Computed values

With r²SCAN, we obtain for Cu4MoSi3 [P4/mmm, No. 123] a root-mean-square band velocity at EF of 5.55 10⁵ m/s, a plasma frequency along the a axis of 4.82 eV, a plasma frequency ωp along b of 4.82 eV and an intraband plasma frequency for c-axis polarisation of 4.56 eV.

Calculations on Mn5Si3-type Y5Si3 with r²SCAN yield a root-mean-square band velocity at EF of 2.23 10⁵ m/s, a plasma frequency along the a axis of 1.62 eV, a plasma frequency ωp along b of 1.62 eV and an intraband plasma frequency for c-axis polarisation of 1.70 eV.

With r²SCAN, we obtain for ZrNbP [Pnma] a root-mean-square band velocity at EF of 3.90 10⁵ m/s, a plasma frequency along the a axis of 3.37 eV, a plasma frequency ωp along b of 2.90 eV and an intraband plasma frequency for c-axis polarisation of 3.38 eV.

With r²SCAN, we obtain for InCu3 [P63/mmc, No. 194] a root-mean-square band velocity at EF of 10.58 10⁵ m/s, a plasma frequency along the a axis of 7.96 eV, a plasma frequency ωp along b of 7.96 eV and an intraband plasma frequency for c-axis polarisation of 8.36 eV.